First-principles data

When La4Bi3Se [P2/c, #13] is calculated with r2SCAN+rVV10, the states at Fermi level with spin-orbit coupling is 0.34 per eV per atom.
We ran GW (G₀W₀@r2SCAN) on Ca2HfO4 [Pbam, #55] and found that its calculated least direct gap is 6.27 eV, its quasiparticle weight at valence top is 0.78, its quasiparticle weight at conduction bottom is 0.84, its calculated band gap with spin-orbit coupling is 6.27 eV and its calculated least direct gap with spin-orbit coupling is 6.27 eV.
We ran r2SCAN meta-GGA on CaRuIrAs2 [I-4m2, #119] and found that its calculated band gap is 0.00 eV.
We ran r2SCAN meta-GGA on SrAg6Sn6 [Immm, #71] and found that its resistivity times mean free path along worst axis is 24.0 ×10⁻¹⁶ Ω m².
When CoUSe3 [Pnma, #62] is calculated with HSE06 hybrid DFT, the calculated band gap is 0.14 eV.
When SrLa2Se4 [Fd-3m, #227] is calculated with r2SCAN+rVV10, the distance to the next valence band is 0.00 eV.
When ZrSnTe3 [Pnma, #62] is calculated with r2SCAN+rVV10, the volume is 33.0 Å³/atom.
We ran r2SCAN+rVV10 on KTl2UBr8 [P2/m, #10] and found that its electron density of states mass is 14 m_e, its effective density of conduction states at 300 K is 1.3e+21 per cm³, its distance to the next conduction band of its spin is 0.00 eV, its hole mass is 2.3 m_e, its hole density of states mass is 2.2 m_e and its effective density of valence states at 300 K is 8.1e+19 per cm³.
When K2Sr2TeO6 [C2/m, #12] is calculated with r2SCAN meta-GGA, the energy above hull is 43 meV/atom, the cohesive energy is 4.35 eV/atom, the density is 3.95 g/cm³ and the formation energy with spin-orbit coupling is -2.111 eV/atom.
We ran r2SCAN meta-GGA on Sc4Pt3Al16 [P4/mmm, #123] and found that its bulk modulus is 109 GPa.
When Tl2Au2UTe4 [C2/m, #12] is calculated with r2SCAN+rVV10, the energy above hull is 12 meV/atom, the cohesive energy is 3.63 eV/atom, the density is 9.47 g/cm³ and the formation energy with spin-orbit coupling is -0.439 eV/atom.
We ran r2SCAN+rVV10 on C11H13N3O3 [P2_1, #4] and found that its energy above hull is 243 meV/atom, its cohesive energy is 4.81 eV/atom and its density is 1.45 g/cm³.
We ran r2SCAN+U on Tl2CoNp3O12 [P-1] and found that its calculated least direct gap is 1.40 eV and its calculated band gap with spin-orbit coupling is 1.00 eV.
When Rb2BaTlAs2 [Pmc2_1, #26] is calculated with r2SCAN+rVV10, the field gradient Vzz (Ba) is 10.7 ×10²¹ V/m², the field gradient's asymmetry (Ba) is 0.06, the quadrupole coupling size (Ba) is 61.0 MHz, the highest NQR line (Ba) is 30.5 MHz, the field gradient Vzz (Tl) is 14.8 ×10²¹ V/m² and the field gradient's asymmetry (Tl) is 0.40.
We ran r2SCAN+rVV10 on CsBaVS4 [P21/m] and found that its electrons per atom (filled shells, S 3p) is 4.8 and its band centre from the valence band top (filled shells, S 3p) is -1.82 eV.
When CsCl-type ThSe is calculated with r2SCAN meta-GGA, the states at Fermi level with spin-orbit coupling is 0.40 per eV per atom.
We ran r2SCAN meta-GGA on Ca2Zn4AlSi3 [P-4m2] and found that its absorption of a small sphere in water (400 to 700 nm) is 9.0 μm²/μm³ and its absorption of a small sphere in water (700 to 1350 nm) is 6.9 μm²/μm³.
We ran r2SCAN meta-GGA on MoRh4Pt4 [I4/mmm, #139] and found that its shear modulus is 137 GPa, its Young's modulus is 353 GPa, its Poisson ratio is 0.29, its density is 16.4 g/cm³, its hydrostatic bulk modulus is 284 GPa and its universal anisotropy index is 0.28.
We ran r2SCAN meta-GGA on Ba2Ru3B5 [C2, #5] and found that its interband ε2 (0.5 eV) is 23, its interband ε2 (0.75 eV) is 26, its interband ε2 (1 eV) is 20, its interband ε2 (1.25 eV) is 16, its interband ε2 (1.5 eV) is 15 and its interband ε2 (2 eV) is 14.
When Sr2Pd3GaAl4 [P-4m2] is calculated with r2SCAN meta-GGA, the mean Bader basin volume (Sr) is 18.5 Å³, the mean Bader basin volume (Pd) is 31.3 Å³, the mean Bader basin volume (Ga) is 25.0 Å³ and the mean Bader basin volume (Al) is 11.7 Å³.
We ran r2SCAN meta-GGA on Ra2EuBiO6 [R-3, #148] and found that its field gradient Vzz (Ra) is -1.58 ×10²¹ V/m², its field gradient's asymmetry (Ra) is 0.56, its field gradient Vzz (Bi) is -0.48 ×10²¹ V/m², its field gradient's asymmetry (Bi) is 0.27, its quadrupole coupling size (Bi) is 4.89 MHz and its highest NQR line (Bi) is 0.811 MHz.
When TlBa2ReN4 [P21/m] is calculated with r2SCAN shifted to the HSE06 gap, the refractive index at 589 nm (at 21° from c) is 2.67, the refractive index at 589 nm (along b) is 2.74 and the refractive index at 589 nm (at 15° from a) is 2.75.
We ran r2SCAN meta-GGA on MnFe5 [Cmmm] and found that its mean interband ε2 from 800 to 2500 nm is 25.
We ran r2SCAN meta-GGA on PrRu4B4 [I4_1/acd, #142] and found that its interband ε2 (3 eV) is 17 and its interband ε2 (5 eV) is 8.8.